Simulation summary

1. bare InP(110), etch step *PH + HCl(g) → Cl (on 1 In) + *PH-H (HCl splitting its H-Cl bond; once the site has reacted with 1 HCl), 1.47 nm² cell: r2SCAN+rVV10 length of the new P-H bond in the product 1.42 Å
2. hydroxylated α-phase Al2O3(0001) at 5.1 terminal plus 5.1 bridging OH per nm², reaction O-H* + WF6 → O-WF5* + HF (first ligand exchange), 1.37 nm² cell: HSE06-D3(BJ)//r2SCAN+rVV10 calculated gap of the thin slab with its surface states (before the step) 6.73 eV, highest occupied level of the slab (before the step, relative to vacuum) -8.36 eV, lowest unoccupied level of the slab (before the step, relative to vacuum) -1.63 eV, calculated gap of the thin slab with its surface states (at the transition state) 3.14 eV, calculated gap of the thin slab with its surface states (after the step, with any gaseous product gone) 3.83 eV, highest occupied level of the slab (after the step, with any gaseous product gone, relative to vacuum) -8.67 eV
3. reaction Ni(CH2CHCH2)2* → Ni(CH2CHCH2)* + CH2CHCH2* on Ni-terminated δ-Ni2Si(100) (axes b < a < c) precovered with 7.6 H per nm², 1.05 nm² cell: rev-vdW-DF2 (remark: this method missed its lab check on clean surfaces' barriers) activation barrier from the adsorbed reactant 0.04 eV, energy of the transition state relative to the gas-phase reactant -2.33 eV
4. one Hf atom filling a monovacancy 2.5 Å beneath the Mo(111) surface: BEEF-vdW on rescaled rev-vdW-DF2 geometries (remark: the same calculation in rev-vdW-DF2 missed its lab check on pure metals) substitution energy (Hf taken from solid Hf, Mo returned to solid Mo) -0.04 eV, segregation energy (from the like site 5.2 Å deep, negative if this site is favored) 0.10 eV
5. antiparallel bilayer of GaSe-type InS on SnSe2 in AbC CbbC stacking, sites lettered from the bottom, anions in capitals, strained to a common lattice: HSE06-D3(BJ) on r2SCAN+rVV10 geometries (remark: not checked against measurements) electrostatic potential step (vacuum above minus below) 16.1 mV
6. α-quartz SiO2, N-H pair (N_O–H_i), net spin 1 μB at charge -1 and 0 μB at charge -2, in a metastable form at charge -2: DD-r2SCAN (remark: one charge is never the lowest (negative U); the pair isn't bound at some charges; such values missed their lab check) vertical photoionization energy (electron release from charge -2) 5.12 eV, vertical emission energy if radiative (hole capture at charge -2) 5.46 eV
7. β phase of the clean AlAs(001)-c(4×4) surface, reaction Ga(CH3)3(g) → Ga(CH3)2* + CH3* (dissociative adsorption) at the two atoms of one dimer (bare As and bare As), the dimer is the middle one of its block, 1.28 nm² cell: rev-vdW-DF2//r2SCAN+rVV10 (remark: r2SCAN+rVV10 missed its lab check on barriers; a lower path may exist) activation barrier (from the adsorbed state) 1.38 eV, transition-state energy (relative to the separated reactants) 0.84 eV, reverse barrier 1.76 eV, overall barrier (largest rise from any state to a later one) 1.38 eV
8. (001)-oriented monoclinic HfO2 after surface hydroxylation (7.6 × 10¹⁴ OH/cm² in bridging sites), Hf atom (in Cl2HHfO; bonded to O and 2 Cl, and to 3 O of the surface) of the adsorbed product of the step O-HfCl3* + H2O → O-HfCl2(OH)* + HCl (earlier: HfCl4 binds at O-H and loses Cl as HCl), coverage 0.95 per nm²: r2SCAN ΔSCF on r2SCAN+rVV10 geometries (remark: not checked against measurements; the product may have lower forms; less sure for a transition metal in a compound) core-level Hf 4f7/2 binding-energy shift (relative to Hf bonded to 4 Cl in gaseous HfCl4) -2.38 eV, initial-state part of the Hf 4f7/2 shift (relative to Hf bonded to 4 Cl in gaseous HfCl4) -1.35 eV, final-state (screening) part of the Hf 4f7/2 shift (relative to Hf bonded to 4 Cl in gaseous HfCl4) -1.03 eV
9. rutile SnO2(110) hydroxylated to 4.7 terminal OH and 4.7 bridging OH per nm², C atom (in C2H8NOSn; bonded to 3 H and N; one of 2 alike) of the adsorbed product of the step (O)2Sn(NMe2)2* + H2O → (O)2Sn(NMe2)(OH)* + HNMe2 (earlier: Sn(NMe2)4 binds at O-H and loses NMe2 as HNMe2, then the grafted group loses NMe2 as HNMe2 to another O-H), coverage 0.78 per nm²: HSE06 ΔSCF on r2SCAN+rVV10 geometries (remark: not checked against measurements; one NMe2 had taken a further hydrogen beforehand, which the equation doesn't show; the product may have lower forms) core-level C 1s binding-energy shift (relative to C bonded to 3 H and N in gaseous Sn(NMe2)4) 0.39 eV
10. rhombohedral perovskite LaAlO3, Mg-Sr pair (Mg_Al–Sr_La), in its lowest form at each charge: DFT-HSE06 (remark: the pair may not be bound; not checked against measurements) transition level above valence band (0/-2) 0.54 eV
11. amorphous indium gallium zinc oxide with an atomic ratio of In:Ga:Zn = 1:3:6, O atom (of a hydroxyl; neighbours Zn at 2.05 Å (which has 4 O), Zn at 2.06 Å (4 O), Zn at 2.09 Å (4 O); H at 1.005 Å; 1.0 Å from the defect) at interstitial H (charge +1; as a hydroxyl; nearest metals Zn at 2.3 Å, Zn at 2.4 Å, Zn at 2.8 Å, Zn at 2.9 Å and In at 2.9 Å): r2SCAN with half a core hole (remark: such values missed their lab check; a learned potential made the glass) shift of the onset of the O K-edge absorption (relative to the same atom without the defect) 1.78 eV, shift of the centroid of the O K-edge absorption (relative to the same atom without the defect) 1.38 eV
12. thermal Co(iPr-amd)2/HCHO ALD process for Co on Co(0001), doses: 10 Pa for 2 s then 100 Pa for 10 s, with 5 s purges, iPr-amd: N,N'-diisopropylacetamidinate: a mean-field microkinetic model on optB88-vdW//rev-vdW-DF2 (worse than guessing on published processes) (remark: this model missed its lab check; the precursor already loosens a ligand as it lands; the model has no sink for the precursor's carbon, so any that stays limits growth; saturation is unsure, as dense layers rebuild the surface; no growth of Co, with solid C favoured; that may be false, as this functional puts deposition too far uphill) net Co growth per cycle (100 °C) 0.00 atoms/nm², net Co growth per cycle (200 °C) 0.00 atoms/nm², net Co growth per cycle (300 °C) 0.00 atoms/nm², net Co growth per cycle (400 °C) 0.088 atoms/nm²
13. amorphous Si3N4 surface with 4.3 F/nm² and 4.3 NH/nm², etch step H(g) → H (on the site's neighbour N), with the surface's Si-N parted (the first reaction of H• near the Si-N back bond of (*N)2SiF2; once the site has reacted with 1 HF), near the site: one N that starts bonded to Si at 1.72, Si at 1.74 and Si at 1.77 Å, 1.16 nm² cell: r2SCAN+rVV10 (remark: its edge-sharing tetrahedra may be unusually reactive; one patch of a glass that a learned potential made; one site of one small amorphous model; the surface is metastable, as it has a lower form) length of the new N-H bond in the product 1.01 Å
14. Ruddlesden-Popper-type Sr5Ti4O13 with calcium substituting for 1 of the strontium atoms in 2 formula units, stress-free, space group P1, the ideal Ruddlesden-Popper cell's axes a ≤ b: r2SCAN+rVV10 (remark: this method missed its lab check; the cell is polar, so this may be a frozen ferroelectric's response) soft-mode frequency along a 57 cm-1, soft-mode frequency along b 59 cm-1, soft-mode frequency along c 180 cm-1, soft-mode share of the ionic permittivity along a 0.28, soft-mode share of the ionic permittivity along b 0.14, soft-mode share of the ionic permittivity along c 0.19
15. amorphous In-Zn oxide (In:Zn = 1:3), In atom (bonded to 6 O at 2.12 to 2.37 Å), defect-free, quenched sample 5: r2SCAN with semicore states (remark: such values missed their lab check, which had only other elements; a learned potential made the glass) quadrupole coupling C_Q of ¹¹⁵In 144 MHz
16. homogeneous gas reaction SiH(CH3)3 + SiF2 → CH3Si(CH3)2SiHF2 (bond insertion): CCSD(T)//ωB97X-D3(BJ) reaction enthalpy at 298 K -120.0 kJ/mol
17. V_Ge near the interface of HfO2/SiO2 on Si0.75Ge0.25(001) strained to Si, 1.7 Å into the Si0.75Ge0.25 from interface 4, the lower (001) face of Si0.75Ge0.25 against SiO2, at a site bonded to 4 Si: TASK (remark: one site in one model; one charge is only metastable; the defect moves or rebonds away from this site; includes a wider rearrangement of the stack; the same calculation in HSE06 missed its lab check) transition level above valence band of Si0.75Ge0.25 (+1/0) -1.42 eV, transition level above valence band of Si0.75Ge0.25 (0/-2) 1.08 eV, transition level above valence band of Si0.75Ge0.25 (-1/-2) 0.91 eV
18. amorphous indium gallium zinc oxide with an atomic ratio of In:Ga:Zn = 10:1:1, O atom (bonded to 3 In and 1 Zn; 3.31 Å from the defect) at an O vacancy (charge 0; the missing O was bonded to 4 In; nearest metals In at 1.7 Å, In at 2.0 Å, In at 2.5 Å, In at 2.9 Å and Zn at 3.7 Å): LAK on r2SCAN geometries (remark: such values missed their lab check; a learned potential made the glass) quadrupole coupling C_Q of ¹⁷O -1.46 MHz
19. adsorbate-free Cu(111), band of the symmetric C-H stretch of CH3 bonded to N (2 modes per cell) at the reacting site after the step SiMe3(NMe2) → SiMe3* + NMe2*, 0.9 nm² cell: r2SCAN+rVV10 (remark: the product may have lower forms) mean length of the stretching bonds 1.102 Å, Cartesian force constant between the bond's two atoms (along the bond) 26.7 eV/Å²
20. otherwise hydrogen-terminated Si(110) surface, reaction SnH3* + H* → SnH2* + H2(g) (elimination from an adsorbed fragment; the group's H leaves with the other site's H) at two bonded surface atoms (Si-SnH3 and Si-H), 1.25 nm² cell: HSE06-D3(BJ)//r2SCAN+rVV10 (remark: its k-points omit Γ, so the gap may be too wide) calculated gap of the thin slab with its surface states (before the step) 2.49 eV, highest occupied level of the slab (before the step, relative to vacuum) -5.59 eV, lowest unoccupied level of the slab (before the step, relative to vacuum) -3.10 eV, calculated gap of the thin slab with its surface states (at the transition state) 1.60 eV
21. GaN(10-10), with one NH2 on each top Ga and one H on each top N, reaction N-H* + WF6 → N-WF5* + HF (first ligand exchange), 0.99 nm² cell: transition-state theory on r2SCAN+rVV10 (remark: this method missed its lab check on barriers; other bonds change too) log10 of the rate constant of crossing the barrier in s⁻¹ (from the adsorbed state, 100 °C) 1.6, log10 of the rate constant of crossing the barrier in s⁻¹ (from the adsorbed state, 200 °C) 4.0, log10 of the rate constant of crossing the barrier in s⁻¹ (from the adsorbed state, 300 °C) 5.6, log10 of the rate constant of crossing the barrier in s⁻¹ (from the adsorbed state, 400 °C) 6.8
22. HfZrO4 (space group Pc), Rh on Hf's site, polar orthorhombic phase, Hf and Zr in alternate (001) planes, charge +1, spin 1, about C1 symmetry, nucleus: Hf with 7 O at 2.02 to 2.40 Å, 3.43 Å from the atom with the most spin: r2SCAN on HSE06 geometries (remark: hardly checked against measurements for such a metal; the isotropic part lacks core polarization) isotropic ¹⁷⁷Hf hyperfine coupling a 3.39 MHz, axial ¹⁷⁷Hf hyperfine coupling b (A∥ = a + 2b) 0.59 MHz
23. sinoite (Si2N2O), Bi replacing Si, charge -2, spin 1/2, about C1 symmetry, nucleus: O with 2 Si at 1.64 Å, 2.82 Å from the atom with the most spin: PBEsol on HSE06 geometries (remark: this charge is never the stable one) isotropic ¹⁷O hyperfine coupling a -5.17 MHz, axial ¹⁷O hyperfine coupling b (A∥ = a + 2b) -1.35 MHz, quadrupole coupling eQVzz/h of ¹⁷O -5.32 MHz, net spin on the atom (in its Voronoi cell) 0.028 electrons
24. N_O with added H near the a-Al2O3/a-InGaZnO4 interface, 2.7 Å into the amorphous Al2O3 from interface 1: DFT-HSE06 (remark: one site in one model; the passivant doesn't stay bonded at the defect) net spin moment (charge state +2) 0.00 μB
25. a-SiO_x with x = 1.5 (simulation cell: Si44O66), one HF molecule, at one cell's bottleneck, in a ring of 8 Si and 7 O atoms, centred 1.81 Å from the nearest atom of the undisturbed glass, closest contact H to O 1.68 Å: r2SCAN+rVV10 (remark: the glass is a bond-switching model) length of the hop over the barrier 3.1 Å, largest net move of an atom of the glass in the hop over the barrier 0.4 Å, barrier of that single hop from its shallower side (at coarser settings) 0.43 eV, barrier of that single hop from its deeper side (at coarser settings) 0.68 eV
26. AlN(0001) surface with three F atoms per four surface Al atoms, Mo atom (bonded to 2 O and 2 Cl, and to F of the surface) of intact adsorbed MoO2Cl2, coverage 1.00 per nm²: PBEsol ΔSCF on r2SCAN+rVV10 geometries (remark: its lab check passed, but had no case like this; the slab has an unscreened polarization field; the slab's own field lowers the top's lines by roughly 0.55 eV against the substrate's; its calibration, in a metal, may not carry over; a bond of the surface opens; less sure, as electrons probably drifted into a level that the hole pulls down; functionals disagree widely; less sure for a transition metal in a compound) core-level Mo 3d5/2 binding energy (from the vacuum level of the adsorbate-free surface, calibrated to one measured line) 239.27 eV
27. amorphous Ga-Zn oxide (Ga:Zn = 1:1), O atom (of a hydroxyl; neighbours Ga at 1.90 Å (which has 4 O), Zn at 2.14 Å (4 O), Zn at 2.33 Å (4 O); H at 0.989 Å; 0.99 Å from the defect) at interstitial H (charge +1; as a hydroxyl; nearest metals Ga at 2.4 Å, Ga at 2.6 Å, Zn at 2.6 Å, Zn at 2.6 Å and Zn at 2.6 Å), 1 eV broadening, energy scale calibrated to ZnO's measured peak: LAK with a full core hole on r2SCAN geometries (remark: such values missed their lab check; a learned potential made the glass; includes a lasting rearrangement of the glass) onset of the O K-edge absorption (where the cross-section reaches 0.25 Mb) 533.70 eV, centroid of the O K-edge absorption (over 528 to 548 eV) 539.52 eV, peak energy of the O K-edge absorption (the only peak) 538.4 eV
28. gaseous Rh(PF3)2, name: bis(trifluorophosphine)rhodium: G0W0@ωB97X-D3(BJ)//ωB97X-D3(BJ) (remark: not checked against measurements) binding energy of occupied level 19 (counted from the highest, with levels of like energy grouped) 38.1 eV, binding energy of occupied level 20 (counted from the highest, with levels of like energy grouped) 39.6 eV
29. gas-phase dissociative ionization e⁻ + MoCl3(NCMe) → MoCl3 + MeCN⁺ + 2 e⁻, NCMe: acetonitrile: CCSD(T)//ωB97X-D3(BJ) (remark: not checked against measurements) thermochemical threshold energy at 0 K 12.89 eV
30. MgO, B replacing Mg, charge -1, C4v symmetry: PBEsol at r2SCAN's lattice bond length B-O (at the defect) 1.377 Å
31. amorphous indium gallium zinc oxide with an atomic ratio of In:Ga:Zn = 1:3:2, Ga atom (bonded to 4 O; 3.42 Å from the defect) at interstitial H (charge -1; as H on metal; nearest metals In at 1.9 Å, Ga at 1.9 Å, Zn at 2.0 Å, Ga at 3.1 Å and Ga at 3.3 Å): DFT-r2SCAN (remark: not checked against measurements; a learned potential made the glass; usually not the lowest form at this charge; without the cell's charged background, about 0.2 eV higher per unit of positive charge; with the core hole its sign may differ) initial-state Ga 1s binding-energy shift (relative to its element's mean in the defect-free film) -0.18 eV, initial-state Ga 1s binding-energy shift (relative to the same atom without the defect) -0.21 eV
32. antipolar orthorhombic (Pbca) HfO2 with Se on 3.12% of the anion sites, stress-free, Hf32O62Se2 cell: HSE06 on r2SCAN+rVV10 geometries (remark: not checked against measurements) highest filled level relative to the polar Pca21 phase's (aligned at the anions) 0.00 eV, lowest empty level relative to the polar Pca21 phase's (aligned at the anions) -0.15 eV